Relaxed structures from a DFT study of Ge on Si's site near the interface of pseudomorphic Si0.5Ge0.5 on Si(001)

They can include metastable forms and reference structures, such as a clean host or a free molecule. Learned potentials proposed many of the starting structures, and made any amorphous part.

A periodic cell (Ge61Si179), relaxed in HSE06:
240
Lattice="12.174 0 0 0 12.174 0 0 0 33.1968" pbc="T T T"
Ge 7.907 0.597 0.692
Si 11.59 1.819 0.676
Si 3.043 3.022 0.734
Si 6.67 4.267 0.672
Ge 10.343 5.472 0.668
Ge 1.832 6.67 0.718
Si 5.463 7.969 0.689
Ge 9.114 9.164 0.704
Ge 0.627 10.311 0.702
Si 4.266 11.574 0.728
Ge 0.024 0.022 2.113
Si 3.651 1.208 2.113
Ge 7.247 2.454 2.11
Ge 10.995 3.629 2.1
Si 2.412 4.815 2.113
Ge 6.072 6.113 2.052
Ge 9.786 7.319 2.131
Si 1.227 8.497 2.126
Si 4.892 9.766 2.097
Si 8.476 10.963 2.128
Si 1.863 0.617 3.515
Si 5.441 1.791 3.518
Ge 9.124 3.043 3.523
Si 0.625 4.259 3.521
Ge 4.227 5.476 3.5
Ge 7.896 6.732 3.527
Si 11.637 7.88 3.519
Ge 3.056 9.152 3.509
Si 6.679 10.366 3.511
Ge 10.315 11.558 3.51
Si 6.078 -0.001 4.899
Ge 1.222 2.429 4.944
Ge 4.859 3.619 4.943
Si 0.024 6.065 4.888
Si 3.645 7.307 4.9
Si 7.282 8.567 4.895
Ge 10.993 9.701 4.907
Si 2.466 11.008 4.904
Ge 9.721 1.213 4.994
Ge 8.494 4.875 4.966
Si 7.843 0.619 6.328
Ge 10.394 5.479 6.347
Ge 1.843 6.662 6.312
Ge 5.472 7.905 6.289
Ge 9.119 9.091 6.322
Ge 0.644 10.424 6.334
Si 4.265 11.601 6.276
Si 11.574 1.817 6.376
Si 3.034 3.058 6.366
Si 6.683 4.219 6.354
Ge 3.656 1.217 7.744
Si 7.258 2.415 7.716
Si 10.991 3.627 7.725
Si 2.463 4.851 7.747
Ge 1.201 8.527 7.736
Ge 4.85 9.781 7.698
Ge 8.549 10.991 7.722
Si 0.006 0.043 7.786
Ge 6.081 6.052 7.752
Si 9.718 7.28 7.757
Si 5.483 1.868 9.146
Ge 9.126 3.016 9.075
Si 7.92 6.695 9.122
Ge 6.699 10.372 9.15
Si 10.38 11.55 9.139
Si 1.818 0.623 9.16
Ge 0.629 4.239 9.157
Si 4.244 5.443 9.15
Ge 11.524 7.905 9.18
Ge 3.034 9.155 9.179
Ge 9.736 1.184 10.549
Si 4.832 3.642 10.535
Ge 8.515 4.871 10.515
Si 2.401 11.003 10.534
Ge 6.108 0.067 10.576
Si 1.267 2.417 10.572
Si 0.037 6.079 10.561
Ge 3.661 7.264 10.579
Ge 7.313 8.499 10.563
Si 10.913 9.756 10.552
Ge 10.372 5.495 11.943
Ge 0.584 10.367 11.933
Si 7.936 0.622 12.01
Ge 11.603 1.808 11.968
Si 3.053 3.05 11.957
Ge 6.666 4.221 11.953
Si 1.823 6.635 11.965
Si 5.492 7.883 11.967
Si 9.124 9.188 11.957
Ge 4.213 11.607 11.95
Ge 1.22 8.484 13.335
Ge 4.887 9.729 13.337
Si 3.647 1.262 13.353
Si 7.334 2.425 13.377
Ge 10.96 3.658 13.407
Si 2.434 4.847 13.361
Ge 6.057 6.077 13.412
Ge 9.691 7.345 13.363
Si 8.561 10.984 13.356
Si 12.156 12.154 13.385
Ge 1.825 0.62 14.741
Ge 5.482 1.833 14.777
Si 9.101 3.069 14.776
Si 0.639 4.276 14.76
Si 4.211 5.449 14.792
Si 7.908 6.665 14.791
Ge 11.544 7.949 14.8
Ge 3.064 9.075 14.791
Ge 6.735 10.381 14.768
Si 10.356 11.559 14.756
Si 6.084 0.004 16.196
Ge 9.726 1.224 16.155
Ge 1.221 2.469 16.194
Si 4.865 3.673 16.179
Si 8.515 4.866 16.167
Ge 0.01 6.07 16.194
Si 3.652 7.244 16.194
Ge 7.315 8.496 16.193
Si 10.947 9.788 16.185
Ge 2.439 10.953 16.197
Si 6.692 4.271 17.538
Si 7.892 0.608 17.561
Si 11.555 1.834 17.577
Si 3.08 3.058 17.575
Si 10.32 5.457 17.561
Si 1.847 6.696 17.586
Si 5.451 7.886 17.562
Si 9.161 9.14 17.566
Si 0.58 10.356 17.572
Si 4.283 11.573 17.572
Si 0 0.011 18.931
Si 3.666 1.223 18.929
Si 7.298 2.444 18.912
Si 10.943 3.651 18.934
Si 2.445 4.869 18.939
Si 6.087 6.08 18.927
Si 9.745 7.3 18.918
Si 1.205 8.525 18.924
Si 4.839 9.721 18.903
Si 8.544 10.967 18.907
Si 1.832 0.616 20.281
Si 5.482 1.843 20.29
Si 9.12 3.039 20.287
Si 0.606 4.26 20.283
Si 4.266 5.481 20.297
Si 7.918 6.689 20.28
Si 11.564 7.902 20.286
Si 3.028 9.137 20.284
Ge 6.694 10.338 20.287
Si 10.35 11.572 20.288
Si 9.732 1.216 21.649
Si 1.215 2.436 21.644
Si 8.522 4.867 21.644
Si 0.003 6.083 21.648
Si 3.651 7.312 21.643
Si 10.953 9.735 21.639
Si 2.433 10.964 21.644
Si 6.078 0.027 21.662
Si 4.87 3.659 21.656
Si 7.315 8.489 21.669
Si 7.912 0.611 23.014
Si 11.562 1.827 23.003
Si 3.04 3.046 23.005
Si 6.698 4.264 23.01
Si 10.348 5.476 23.004
Si 1.828 6.697 23.005
Si 5.475 7.908 23.011
Si 9.137 9.125 23.012
Si 0.604 10.35 23
Si 4.255 11.573 23.008
Si 12.169 0.001 24.362
Si 3.646 1.222 24.367
Si 7.307 2.438 24.37
Si 10.956 3.652 24.365
Si 2.434 4.871 24.365
Si 6.084 6.085 24.372
Si 9.744 7.3 24.37
Si 1.215 8.524 24.361
Si 4.87 9.742 24.361
Si 8.52 10.953 24.366
Si 1.82 0.613 25.722
Si 5.477 1.827 25.721
Si 9.133 3.044 25.728
Si 0.607 4.266 25.724
Si 4.259 5.474 25.727
Si 7.915 6.694 25.726
Si 11.568 7.914 25.727
Si 3.042 9.133 25.717
Si 6.694 10.346 25.723
Si 10.345 11.565 25.724
Si 6.085 -0.001 27.078
Si 9.739 1.217 27.087
Si 1.216 2.44 27.082
Si 4.87 3.649 27.085
Si 8.522 4.867 27.087
Si 0 6.09 27.087
Si 3.648 7.305 27.076
Si 7.303 8.52 27.082
Si 10.954 9.741 27.085
Si 2.434 10.96 27.075
Si 7.907 0.608 28.44
Si 11.568 1.828 28.442
Si 3.044 3.045 28.441
Si 6.696 4.255 28.445
Si 10.347 5.478 28.445
Si 1.827 6.701 28.444
Si 5.474 7.906 28.433
Si 9.125 9.133 28.443
Si 0.611 10.354 28.435
Si 4.258 11.566 28.435
Si 0.012 0.004 29.799
Si 3.649 1.217 29.797
Si 7.298 2.427 29.807
Si 10.96 3.651 29.803
Si 2.44 4.874 29.8
Si 6.079 6.082 29.797
Si 9.729 7.304 29.8
Si 1.218 8.533 29.797
Si 4.867 9.734 29.785
Si 8.518 10.961 29.802
Si 11.56 7.92 31.144
Si 6.682 10.349 31.15
Si 10.355 11.574 31.147
Si 1.837 0.606 31.17
Si 5.464 1.827 31.166
Si 9.13 3.036 31.157
Si 0.621 4.254 31.156
Si 4.26 5.48 31.171
Si 7.897 6.696 31.157
Si 3.049 9.134 31.155
Si 9.768 1.221 32.517
Si 1.237 2.435 32.531
Si 4.844 3.647 32.537
Si 8.483 4.854 32.502
Si 0.006 6.092 32.483
Si 3.668 7.32 32.52
Si 7.276 8.524 32.51
Si 10.955 9.747 32.495
Si 2.474 10.958 32.528
Si 6.054 12.164 32.512

A periodic cell (Ge121Si359), relaxed in HSE06:
480
Lattice="12.174 12.174 0 -12.174 12.174 0 0 0 33.1968" pbc="T T T"
Si -0.584 1.819 0.676
Ge -1.831 5.472 0.668
Ge 1.832 6.67 0.717
Si -6.711 7.969 0.689
Si 5.463 7.969 0.689
Ge -3.06 9.164 0.704
Ge 9.114 9.164 0.703
Ge 0.627 10.311 0.702
Si -7.907 11.574 0.728
Si 4.267 11.574 0.728
Ge -4.267 12.771 0.692
Ge 7.907 12.771 0.692
Si -0.584 13.993 0.676
Si -9.131 15.196 0.733
Si 3.043 15.196 0.733
Si -5.504 16.441 0.672
Si 6.671 16.441 0.672
Ge -1.831 17.646 0.668
Ge 1.832 18.844 0.718
Ge 0.627 22.485 0.702
Ge -1.178 3.629 2.1
Si 2.412 4.815 2.112
Ge -6.102 6.112 2.052
Ge 6.072 6.113 2.052
Ge -2.389 7.319 2.131
Si 1.227 8.497 2.125
Si -7.282 9.766 2.097
Si 4.892 9.766 2.096
Si -3.698 10.963 2.128
Si 8.476 10.963 2.127
Ge -12.15 12.196 2.113
Ge 0.024 12.196 2.113
Si -8.523 13.382 2.112
Si 3.651 13.382 2.112
Ge -4.928 14.628 2.109
Ge 7.247 14.628 2.109
Ge -1.178 15.803 2.1
Si 2.412 16.989 2.112
Ge -2.389 19.493 2.131
Si 1.227 20.671 2.126
Si 0.625 4.259 3.521
Ge 4.227 5.476 3.5
Ge -4.278 6.732 3.527
Si -0.537 7.88 3.52
Ge -9.118 9.152 3.509
Ge 3.056 9.152 3.509
Si -5.495 10.366 3.511
Si 6.679 10.366 3.511
Ge -1.859 11.558 3.51
Ge 10.315 11.558 3.51
Si -10.311 12.791 3.515
Si 1.863 12.791 3.515
Si -6.733 13.965 3.518
Si 5.441 13.965 3.518
Ge -3.05 15.218 3.523
Ge 9.125 15.218 3.523
Si 0.625 16.433 3.521
Ge 4.228 17.65 3.5
Ge -4.278 18.906 3.527
Si -0.537 20.054 3.52
Ge 1.222 2.429 4.944
Si 0.024 6.065 4.887
Si 3.645 7.307 4.9
Si -4.892 8.567 4.895
Si 7.282 8.567 4.895
Ge -1.182 9.701 4.907
Si -9.708 11.008 4.904
Si 2.466 11.008 4.904
Si -6.096 12.173 4.899
Si 6.078 12.173 4.899
Ge 1.222 14.603 4.944
Ge -7.315 15.793 4.943
Ge 4.859 15.793 4.943
Si 0.024 18.239 4.887
Si 3.645 19.481 4.9
Ge -1.182 21.875 4.907
Ge -3.68 4.875 4.966
Ge -2.453 13.387 4.993
Ge 9.721 13.387 4.993
Ge -3.68 17.049 4.966
Ge -1.78 5.479 6.347
Ge 1.843 6.662 6.312
Ge -6.702 7.905 6.29
Ge 5.472 7.905 6.29
Ge -3.055 9.091 6.322
Ge 0.644 10.424 6.335
Si -7.909 11.6 6.276
Si 4.265 11.6 6.276
Si -4.331 12.793 6.328
Si 7.843 12.793 6.328
Ge -1.78 17.653 6.347
Ge 1.843 18.836 6.312
Ge -3.055 21.265 6.322
Ge 0.644 22.598 6.335
Si -0.6 1.817 6.376
Si 3.035 3.058 6.367
Si -0.6 13.991 6.376
Si 3.035 15.232 6.367
Si -5.491 16.393 6.355
Si 6.683 16.393 6.355
Si -1.183 3.627 7.725
Si 2.463 4.851 7.747
Ge 1.201 8.527 7.736
Ge -7.324 9.781 7.699
Ge 4.85 9.781 7.699
Ge -3.626 10.99 7.722
Ge 8.548 10.99 7.722
Ge -8.518 13.391 7.745
Ge 3.656 13.391 7.745
Si -4.916 14.589 7.716
Si 7.258 14.589 7.716
Si -1.183 15.801 7.725
Si 2.463 17.025 7.748
Ge 1.201 20.7 7.736
Si 0.006 0.042 7.786
Si -2.456 7.28 7.757
Si 0.006 12.217 7.786
Ge -6.094 18.226 7.753
Ge 6.081 18.226 7.752
Si -2.456 19.454 7.757
Si -4.254 6.694 9.123
Si -1.794 11.55 9.14
Si 10.38 11.55 9.14
Si -6.691 14.042 9.147
Si 5.483 14.042 9.147
Ge -3.048 15.19 9.075
Ge 9.127 15.19 9.076
Si -4.254 18.869 9.123
Ge 0.629 4.239 9.158
Si 4.244 5.443 9.152
Ge -0.65 7.905 9.181
Ge -9.14 9.155 9.179
Ge 3.034 9.155 9.179
Ge -5.475 10.372 9.15
Ge 6.699 10.372 9.15
Si -10.356 12.797 9.161
Si 1.818 12.797 9.161
Ge 0.629 16.413 9.158
Si 4.244 17.617 9.151
Ge -0.65 20.079 9.181
Ge -3.659 4.871 10.515
Si -9.773 11.002 10.534
Si 2.4 11.002 10.535
Ge -2.438 13.358 10.55
Si -7.342 15.816 10.536
Si 4.832 15.816 10.536
Ge -3.659 17.045 10.515
Si 1.267 2.417 10.572
Si 0.036 6.079 10.561
Ge 3.66 7.264 10.581
Ge -4.861 8.499 10.563
Ge 7.313 8.499 10.564
Si -1.261 9.756 10.552
Ge -6.066 12.241 10.577
Ge 6.108 12.241 10.577
Ge 9.737 13.358 10.55
Si 1.267 14.592 10.574
Si 0.036 18.252 10.562
Ge 3.661 19.438 10.58
Si -1.261 21.93 10.552
Ge -1.802 5.495 11.944
Ge 0.583 10.367 11.935
Ge -1.803 17.668 11.945
Ge 0.585 22.541 11.935
Ge -0.57 1.807 11.97
Si 1.821 6.636 11.967
Si -6.682 7.884 11.969
Si 5.492 7.884 11.969
Si -3.05 9.188 11.958
Si 9.124 9.188 11.958
Ge -7.96 11.607 11.951
Ge 4.213 11.607 11.951
Si -4.238 12.796 12.011
Si 7.936 12.796 12.011
Ge -0.572 13.982 11.97
Si -9.122 15.224 11.959
Si 3.053 15.225 11.96
Ge -5.508 16.395 11.954
Ge 6.666 16.395 11.954
Si 1.823 18.809 11.966
Ge 1.217 8.485 13.337
Ge -7.287 9.729 13.338
Ge 4.886 9.729 13.338
Ge 1.22 20.658 13.336
Ge -1.214 3.658 13.408
Si 2.434 4.847 13.361
Ge 6.058 6.077 13.413
Ge -2.483 7.345 13.363
Si -3.613 10.984 13.357
Si 8.561 10.984 13.357
Si -0.019 12.154 13.386
Si -8.527 13.436 13.354
Si 3.647 13.436 13.354
Si -4.84 14.599 13.378
Si 7.334 14.599 13.378
Ge -1.215 15.83 13.411
Si 2.435 17.022 13.364
Ge 6.057 18.251 13.413
Ge -2.483 19.519 13.363
Si -0.016 24.328 13.387
Ge -10.346 12.792 14.745
Ge 1.824 12.794 14.741
Si 0.639 4.276 14.761
Si 4.211 5.449 14.792
Si -4.266 6.665 14.791
Ge -0.633 7.95 14.804
Ge 3.063 9.076 14.793
Ge -5.439 10.381 14.77
Ge 6.735 10.381 14.769
Si -1.819 11.559 14.758
Si 10.357 11.56 14.758
Ge -6.692 14.007 14.778
Ge 5.482 14.007 14.778
Si -3.075 15.24 14.78
Si 9.101 15.243 14.777
Si 0.639 16.45 14.762
Si 4.212 17.626 14.796
Si -4.266 18.839 14.792
Ge -0.629 20.123 14.801
Ge 3.064 21.25 14.793
Ge 1.221 2.469 16.195
Si -3.66 4.866 16.167
Ge 0.01 6.07 16.195
Si 3.652 7.244 16.194
Ge -4.859 8.495 16.193
Ge 7.316 8.496 16.194
Si -1.233 9.789 16.19
Ge -9.73 10.951 16.202
Ge 2.438 10.953 16.197
Si -6.09 12.179 16.197
Si 6.084 12.178 16.197
Ge -2.45 13.394 16.161
Ge 9.726 13.398 16.156
Ge 1.22 14.642 16.195
Si -7.309 15.847 16.179
Si 4.864 15.846 16.179
Si -3.659 17.04 16.168
Ge 0.011 18.245 16.195
Si 3.655 19.423 16.199
Si -1.226 21.961 16.185
Si -5.482 16.445 17.538
Si 6.691 16.445 17.538
Si -0.62 1.834 17.578
Si -1.855 5.457 17.561
Si 1.847 6.696 17.586
Si -6.719 7.892 17.569
Si 5.451 7.886 17.562
Si -3.02 9.143 17.573
Si 0.578 10.355 17.573
Si -7.884 11.57 17.579
Si 4.282 11.572 17.572
Si -4.285 12.776 17.568
Si 7.892 12.782 17.562
Si -0.62 14.007 17.579
Si -9.094 15.231 17.575
Si 3.079 15.231 17.576
Si -1.853 17.632 17.561
Si 1.848 18.871 17.587
Si -3.012 21.315 17.567
Si 0.581 22.53 17.573
Si 0 0.011 18.931
Si -1.232 3.652 18.934
Si 2.446 4.869 18.939
Si -2.43 7.3 18.917
Si 1.205 8.525 18.924
Si -7.305 9.73 18.925
Si 4.839 9.721 18.903
Si -3.658 10.957 18.928
Si 8.544 10.968 18.907
Si -0.007 12.182 18.932
Si -8.507 13.397 18.929
Si 3.663 13.396 18.93
Si -4.877 14.618 18.911
Si 7.296 14.618 18.912
Si -1.232 15.825 18.934
Si 2.445 17.043 18.94
Si -6.086 18.254 18.926
Si 6.087 18.255 18.926
Si -2.426 19.475 18.918
Si 1.212 20.702 18.924
Si 0.606 4.26 20.283
Si 4.268 5.476 20.297
Si -4.26 6.699 20.279
Si -0.611 7.902 20.286
Si -9.136 9.14 20.284
Si 3.029 9.135 20.284
Si -5.48 10.339 20.287
Ge 6.694 10.338 20.287
Si -1.833 11.568 20.289
Si 10.35 11.574 20.288
Si -10.342 12.79 20.281
Si 1.827 12.788 20.282
Si -6.689 14.007 20.289
Si 5.48 14.016 20.29
Si -3.054 15.212 20.287
Si 9.117 15.217 20.287
Si 0.606 16.434 20.283
Si 4.266 17.656 20.297
Si -4.254 18.864 20.279
Si -0.605 20.078 20.286
Si 1.215 2.436 21.643
Si -3.655 4.873 21.643
Si 0.003 6.083 21.648
Si 3.652 7.309 21.643
Si -4.868 8.518 21.647
Si -1.221 9.736 21.639
Si -9.741 10.964 21.645
Si 2.432 10.963 21.644
Si -6.086 12.173 21.64
Si -2.442 13.39 21.649
Si 9.731 13.394 21.648
Si 1.215 14.61 21.643
Si -3.652 17.04 21.644
Si 0.003 18.257 21.648
Si 3.651 19.487 21.644
Si -1.22 21.911 21.639
Si 7.316 8.489 21.668
Si 6.078 12.201 21.662
Si -7.301 15.826 21.655
Si 4.87 15.834 21.655
Si -0.612 1.828 23.002
Si 3.041 3.045 23.004
Si -1.827 5.477 23.003
Si 1.828 6.697 23.004
Si -6.696 7.915 23.004
Si 5.476 7.907 23.011
Si -3.043 9.128 23.005
Si 0.605 10.349 23
Si -7.913 11.569 23.001
Si 4.255 11.572 23.008
Si -4.264 12.778 23.007
Si 7.912 12.786 23.013
Si -0.612 14.001 23.003
Si 3.04 15.22 23.005
Si -5.476 16.436 23.009
Si 6.698 16.439 23.009
Si -1.826 17.65 23.004
Si 1.828 18.872 23.005
Si -3.037 21.299 23.011
Si 0.604 22.524 23
Si -1.218 3.653 24.364
Si 2.435 4.871 24.364
Si -6.088 6.09 24.366
Si 6.084 6.084 24.371
Si -2.434 7.303 24.364
Si 1.215 8.524 24.36
Si -7.305 9.742 24.36
Si 4.87 9.742 24.36
Si -3.653 10.953 24.364
Si 8.52 10.954 24.364
Si -0.005 12.174 24.362
Si 12.169 12.175 24.361
Si -8.524 13.393 24.361
Si 3.646 13.396 24.366
Si -4.869 14.607 24.364
Si 7.307 14.613 24.369
Si -1.218 15.826 24.364
Si 2.434 17.046 24.364
Si -2.43 19.474 24.369
Si 1.215 20.698 24.361
Si -3.041 3.044 25.727
Si 0.607 4.266 25.722
Si 4.259 5.474 25.726
Si -4.26 6.695 25.724
Si -0.609 7.915 25.723
Si -9.132 9.133 25.716
Si 3.042 9.132 25.716
Si -5.48 10.346 25.721
Si 6.694 10.346 25.722
Si -1.829 11.565 25.724
Si 10.345 11.566 25.724
Si -10.351 12.786 25.718
Si 1.821 12.787 25.722
Si -6.697 14 25.72
Si 5.477 14.001 25.721
Si -3.043 15.215 25.724
Si 0.607 16.44 25.723
Si 4.26 17.651 25.723
Si -4.259 18.867 25.725
Si -0.607 20.088 25.727
Si 1.218 2.439 27.079
Si -3.652 4.868 27.085
Si -0.001 6.091 27.084
Si 3.648 7.305 27.075
Si -4.871 8.52 27.081
Si 7.303 8.52 27.081
Si -1.22 9.741 27.084
Si -9.74 10.96 27.073
Si 2.434 10.96 27.074
Si -6.089 12.173 27.077
Si 6.085 12.174 27.077
Si -2.435 13.39 27.086
Si 9.739 13.391 27.086
Si 1.216 14.615 27.081
Si -7.304 15.822 27.083
Si 4.871 15.825 27.082
Si -3.652 17.039 27.084
Si 0 18.263 27.087
Si 3.648 19.479 27.075
Si -1.22 21.915 27.084
Si -0.605 1.828 28.44
Si 3.044 3.045 28.44
Si -1.827 5.478 28.444
Si 1.826 6.701 28.442
Si -6.7 7.906 28.433
Si 5.474 7.906 28.433
Si -3.049 9.133 28.443
Si 9.125 9.132 28.443
Si 0.611 10.353 28.435
Si -7.916 11.566 28.434
Si 4.258 11.566 28.434
Si -4.267 12.782 28.439
Si 7.908 12.782 28.439
Si -0.606 14.002 28.442
Si 3.044 15.221 28.439
Si -5.478 16.428 28.444
Si 6.696 16.43 28.444
Si -1.827 17.651 28.443
Si 1.827 18.875 28.443
Si 0.612 22.528 28.435
Si -1.214 3.651 29.801
Si 2.44 4.875 29.798
Si 6.079 6.081 29.796
Si -2.444 7.303 29.799
Si 1.218 8.532 29.796
Si -7.307 9.734 29.784
Si 4.867 9.734 29.784
Si -3.656 10.961 29.801
Si 8.518 10.961 29.801
Si -12.161 12.178 29.799
Si 0.012 12.178 29.799
Si -8.524 13.391 29.796
Si 3.65 13.392 29.796
Si -4.876 14.601 29.806
Si 7.299 14.602 29.805
Si -1.214 15.825 29.803
Si 2.44 17.048 29.799
Si 6.079 18.256 29.797
Si -2.445 19.476 29.799
Si 1.218 20.707 29.796
Si -0.614 7.92 31.144
Si -5.492 10.348 31.15
Si 6.682 10.348 31.15
Si -1.818 11.574 31.147
Si 10.355 11.574 31.146
Si -0.614 20.093 31.143
Si 0.621 4.254 31.155
Si 4.26 5.479 31.17
Si -4.276 6.695 31.157
Si -9.125 9.134 31.155
Si 3.049 9.134 31.155
Si -10.337 12.779 31.17
Si 1.838 12.78 31.169
Si -6.71 14.001 31.166
Si 5.464 14.002 31.165
Si -3.043 15.21 31.156
Si 9.131 15.21 31.155
Si 0.621 16.428 31.156
Si 4.26 17.654 31.17
Si -4.277 18.869 31.157
Si 1.237 2.435 32.53
Si -3.69 4.854 32.501
Si 0.006 6.091 32.483
Si 3.668 7.319 32.519
Si -4.897 8.524 32.509
Si 7.276 8.524 32.509
Si -1.219 9.747 32.495
Si -9.7 10.958 32.527
Si 2.474 10.958 32.527
Si -6.12 12.164 32.512
Si 6.054 12.164 32.511
Si -2.406 13.395 32.516
Si 9.768 13.395 32.516
Si 1.238 14.609 32.531
Si -7.33 15.821 32.536
Si 4.845 15.821 32.536
Si -3.69 17.028 32.501
Si 0.006 18.265 32.483
Si 3.669 19.493 32.52
Si -1.219 21.921 32.494
